DFT results

With DFT-r2SCAN, we obtain for an interfacial N dangling bond backed by three Ga, with F added, in Si<sub>3</sub>N<sub>4</sub> on the polar faces of GaN (N-face GaN(000-1)/Si<sub>3</sub>N<sub>4</sub>, interface no. 2, 1.0 Å on the GaN side) (remark: one site in one model; the site was built around H, so may be tight; a lower structure may be missing; a nearby site is lower; a lower state of another sort isn't counted; not checked against measurements) a binding energy (positive if bound) relative to a free F atom (charge 0 before and after) of 2.12 eV and a binding energy (positive if bound) relative to a free F atom (Fermi level at the VBM of GaN) of 2.12 eV.